DFT results

compound  symmetry  theory  rigidity modulus [GPa]  Young's modulus E [GPa]
BiF3  P63/m  DFT (r2SCAN)  24  63
Fe2BeGe2  Pnma  DFT (r2SCAN)  77  190